Simulation summary

Within ωB97M-V//ωB97X-D3(BJ), the gas-phase dissociative electron attachment e⁻ + Me-amd → CH3NC(CH3)NCH2 + H⁻ (parent molecule: the neutral radical of the N,N'-dimethylacetamidinato ligand) (remark: not checked against measurements) is found to have a thermochemical threshold energy at 0 K of 0.97 eV. the gas-phase dissociative electron attachment e⁻ + GaH(OH2) → Ga(OH2) + H⁻ was studied in PBE0-D3(BJ)//ωB97X-D3(BJ) (remark: not checked against measurements), where its thermochemical threshold energy at 0 K equals 2.16 eV. Within r2SCAN-D4//ωB97X-D3(BJ), the gas-phase ion-pair formation e⁻ + Cu(acac)(NCMe) → Cu(NCMe)⁺ + acac⁻ + e⁻ (NCMe: acetonitrile, acac: acetylacetonato) (remark: not checked against measurements) is found to have a thermochemical threshold energy at 0 K of 7.43 eV. dissociative electron attachment to gas-phase YH2 yielding YH⁻ + H was studied in ωB97M-V//ωB97X-D3(BJ) (remark: not checked against measurements), where its thermochemical threshold energy at 0 K equals 2.38 eV. Within PBE0-D3(BJ)//ωB97X-D3(BJ), the gas-phase ion-pair formation e⁻ + HfCpMe2 → HfMe2⁺ + Cp⁻ + e⁻ (remark: not checked against measurements) is found to have a thermochemical threshold energy at 0 K of 8.96 eV. the gas-phase dissociative ionization e⁻ + AsHMe2 → AsMe2 + H⁺ + 2 e⁻ was studied in r2SCAN-D4//ωB97X-D3(BJ) (remark: not checked against measurements), where its thermochemical threshold energy at 0 K equals 16.57 eV. Within r2SCAN-D4//ωB97X-D3(BJ), the gas-phase dissociative electron attachment e⁻ + SiHMe2Cl → SiHMeCl⁻ + CH3 (remark: not checked against measurements) is found to have a thermochemical threshold energy at 0 K of 2.17 eV. dissociative electron ionisation of an isolated IrF6 molecule into IrF5⁺, atomic fluorine and 2 outgoing electrons was studied in B2GP-PLYP-D3(BJ)//ωB97X-D3(BJ) (remark: not checked against measurements), where its thermochemical threshold energy at 0 K equals 15.02 eV. Within PBE0-D3(BJ)//ωB97X-D3(BJ), the gas-phase dissociative ionization e⁻ + SiCpCl2 → SiCpCl⁺ + Cl + 2 e⁻ (remark: not checked against measurements) is found to have a thermochemical threshold energy at 0 K of 10.53 eV. Within r2SCAN-D4//ωB97X-D3(BJ), the gas-phase dissociative electron attachment e⁻ + SnH3Ph → SnH2Ph⁻ + H (remark: not checked against measurements) is found to have a thermochemical threshold energy at 0 K of 1.09 eV. the gas-phase dissociative ionization e⁻ + TaCl4(NSi2H6) → TaCl4⁺ + NSi2H6 + 2 e⁻ was studied in PBE0-D3(BJ)//ωB97X-D3(BJ) (remark: not checked against measurements), where its thermochemical threshold energy at 0 K equals 10.97 eV. Within r2SCAN-D4//ωB97X-D3(BJ), the gas-phase dissociative electron attachment e⁻ + SiEt → Si + C2H5⁻ (remark: not checked against measurements) is found to have a thermochemical threshold energy at 0 K of 3.06 eV. electron-attachment-induced SiH3 loss from gas-phase Sc(SiH3)3 giving Sc(SiH3)2⁻ was studied in r2SCAN-D4//ωB97X-D3(BJ) (remark: not checked against measurements; a ground state's spin is unsure), where its thermochemical threshold energy at 0 K equals 0.71 eV. Within CCSD(T)//ωB97X-D3(BJ), the gas-phase dissociative ionization e⁻ + BMe2(OH) → BMe2⁺ + OH + 2 e⁻ (remark: not checked against measurements) is found to have a thermochemical threshold energy at 0 K of 12.46 eV. Within PBE0-D3(BJ)//ωB97X-D3(BJ), the gas-phase dissociative ionization e⁻ + tBuCl → CH3CClCH3 + CH3⁺ + 2 e⁻ (parent molecule: tert-butyl chloride) is found to have a thermochemical threshold energy at 0 K of 13.48 eV. Within r2SCAN-D4//ωB97X-D3(BJ), the gas-phase dissociative ionization e⁻ + TaCl3(OEt) → TaCl3⁺ + OEt + 2 e⁻ (remark: not checked against measurements; a structure keeps a stray imaginary mode) is found to have a thermochemical threshold energy at 0 K of 11.93 eV.